Computed values

| Compound | Case | Theory | Remark | Result |
|---|---|---|---|---|
| nitrogen vacancy with an added hydrogen atom near the interface of Si3N4 deposited on the polar faces of Al0.25Ga0.75N | a-Si3N4/Al0.25Ga0.75N(000-1) N-face, interface 2, 1.4 Å into the a-Si3N4 | TASK | one site in one model; the passivant doesn't stay bonded at the defect; its depth differs with its charge; the same calculation in HSE06 missed its lab check | thermodynamic charge transition level ε(+2/0) referenced to the Al0.25Ga0.75N valence band maximum 2.42 eV |
| Ga_Si near the interface of the SiO2-capped polar faces of Al0.25Ga0.75N | 1.8 Å into the a-SiO2 layer from interface 1 with the (0001) metal face of Al0.25Ga0.75N, bonded to 4 O | TASK | one site in one model; one charge is only metastable; involves a charge at which the stack's own anions bond to each other; the same calculation in HSE06 missed its lab check | thermodynamic charge transition level ε(+1/0) referenced to the Al0.25Ga0.75N valence band maximum -0.15 eV |
| near-interface H interstitial at Al2O3 on Al0.25Ga0.75N(0001) | 5.0 Å into the Al0.25Ga0.75N from interface 2, the N face, (000-1), of Al0.25Ga0.75N against Al2O3, bonded to 1 N at charge +1, bonded to 2 Al + 1 Ga at charge -1 | r2SCAN | one site in one model; a metastable level in HSE06; the same calculation in HSE06 missed its lab check | thermodynamic charge transition level ε(0/-1) referenced to the Al0.25Ga0.75N valence band maximum 1.40 eV |